{"compound": "silicon nitride", "system": "struck Si lattice atom, β-Si3N4 type, single 56.3 eV recoil event from a site 4-fold coordinated by N, 182-atom simulation cell at 0 K, initial velocity along [-0.11 -0.13 0.24 1], 23° from head-on with a bonded atom, N lying 1.6 Å along the initial line of flight and 0.7 Å off it", "method": "PBEsol on r2SCAN geometries", "remark": "not checked against measurements", "total formation energy of the relaxed residual defects [eV]": 9.47}
{"compound": "carbon", "space_group": "Fd-3m", "system": "struck C lattice atom, struck atom bonded to 4 C, 46.9 eV transferred, single event, 184 atoms per cell, 0 K, initial momentum along [0.69 1 -0.38], 54° off the direction to a bonded atom, C lying 4.3 Å downrange at a lateral offset of 0.8 Å", "method": "DFT-r2SCAN", "remark": "not checked against measurements; run without spin, though a magnetic state lies lower", "total formation energy of the relaxed residual defects [eV]": 19.00}
{"compound": "hafnium oxide", "system": "struck O lattice atom, monoclinic baddeleyite structure, axes a < b < c, β = 99°, bonded to 3 Hf, 192-atom cell at 0 K, kicked along [-1 -0.35 0.36], 68° from pointing at a bonded neighbour, on a line that passes 0.8 Å from the Hf atom 3.5 Å ahead, one trajectory after a recoil of 35.7 eV", "method": "HSE06 on r2SCAN geometries", "remark": "not checked against measurements", "total formation energy of the relaxed residual defects [eV]": 5.21}
{"compound": "aluminum nitride", "space_group": "P6_3mc", "system": "struck N lattice atom, wurtzite, coordinated by 4 Al, 192-atom supercell at 0 K, recoil direction about 3° from [0001] and 69° from the direction to a bonded neighbor, impact parameter 0.2 Å with the Al atom 3.1 Å ahead, single trajectory at a recoil energy of 74 eV", "method": "HSE06 on r2SCAN geometries", "remark": "not checked against measurements", "total formation energy of the relaxed residual defects [eV]": 9.30}
{"compound": "Al2O3", "system": "recoiling O atom, corundum structure, bonded to 4 Al, 190-atom cell at 0 K, kicked about 3° off the line of one of its bonds, away from that neighbour, 45° from pointing at a bonded neighbour, 60° from the c axis, on a line that passes 1.0 Å from the O atom 4.5 Å ahead, one trajectory after a recoil of 35.7 eV", "method": "RPBE on r2SCAN geometries", "remark": "not checked against measurements", "total formation energy of the relaxed residual defects [eV]": 11.22}
{"compound": "silicon carbide", "space_group": "F-43m", "system": "struck C lattice atom, individual trajectory, 184-atom cell, T = 0 K, struck atom bound to 4 Si atoms and given 20.6 eV of kinetic energy, directed about 3° from [111] and 68° from the direction of a bonding partner, Si atom 3.2 Å forward along the recoil axis at a lateral offset of 1.6 Å", "method": "RPBE on r2SCAN geometries", "remark": "not checked against measurements", "total formation energy of the relaxed residual defects [eV]": 5.98}